Mn4Co5Ni in P4/mmm, Fe substituting for Mn (14-fold site), 12.5% Fe
functional: DFT-PBEsol
density of states within about 0.4 eV of the Fermi level: 1.165 states/eV per atom
spin polarisation near the Fermi level: 11.41 %
net spin moment of the cell: 36.36 μB
largest spin moment on one atom: 2.736 μB